First-principles data

Mg2Au [P-62m] / r2SCAN / mean Bader basin volume (Mg): 7.0 Å³ / mean Bader basin volume (Au): 44.7 Å³
Cl5Cs2FTc [I4mm] / r2SCAN+rVV10 / mean Bader basin volume (Cs): 35.9 Å³ / mean Bader basin volume (Tc): 11.9 Å³ / mean Bader basin volume (Cl): 29.8 Å³ / mean Bader basin volume (F): 18.3 Å³
YbSe4Cl6 [P-1] / r2SCAN+rVV10 / mean Bader basin volume (Yb): 14.3 Å³ / mean Bader basin volume (Se): 25.5 Å³ / mean Bader basin volume (Cl): 30.3 Å³
cesium trifluorozincate [P6_3/mmc] / r2SCAN / mean Bader basin volume (Cs): 34.9 Å³ / mean Bader basin volume (Zn): 8.5 Å³ / mean Bader basin volume (F): 15.4 Å³